Simulation summary

1. HgCuSeCl (Pbam, No. 55): r2SCAN meta-GGA computed smallest direct gap including spin–orbit coupling (SOC) 0.74 eV